{"formula": "Sr2GaNbO6", "sg": "I4/m", "xc": "r²SCAN", "highest vibration at Γ, without the longitudinal shift [cm⁻¹]": 835, "frequency of the strongest infrared line [cm⁻¹]": 238, "share of the strongest infrared line in the strength of all [%]": 29, "strength of the strongest infrared line [km/mol per formula unit]": 3297, "strength per volume of all the infrared lines [km/mol per Å³]": 94.03}
{"formula": "Zr2PdH2", "sg": "I4/mmm", "xc": "r²SCAN", "highest vibration at Γ, without the longitudinal shift [cm⁻¹]": 1178, "lowest optical vibration [cm⁻¹]": 126, "frequency of H in step with its own copies [cm⁻¹]": 1117}